Calculations on TbAuIn in P-62m with DFT (r2SCAN) (remark: 4f moments left out) yield a total magnetic moment per atom of 0.00 Bohr magnetons per atom.
Calculations on MnSe (manganese monoselenide) in Pnma with DFT (PBE) yield a total magnetic moment per atom of 0.50 Bohr magnetons per atom.
With HSEsol, we obtain for CsCuTe in P63/mmc a total magnetic moment per atom of 0.00 Bohr magnetons per atom.
With DFT (r2SCAN), we obtain for Hf2FeP2 in P6_3/mmc a total magnetic moment per atom of 0.00 Bohr magnetons per atom.
With r2SCAN+rVV10, we obtain for KCuO2 (potassium cuprate(III)) in Cmcm a total magnetic moment per atom of 0.00 Bohr magnetons per atom.
Calculations on YThPt2 in Amm2 with DFT (r2SCAN) yield a total magnetic moment per atom of 0.00 Bohr magnetons per atom.
With DFT (r2SCAN), we obtain for Ca2Ni3Si5 in Ibam a total magnetic moment per atom of 0.00 Bohr magnetons per atom.
With DFT (r2SCAN), we obtain for Ti4Fe3CoH in I4mm a total magnetic moment per atom of 0.24 Bohr magnetons per atom.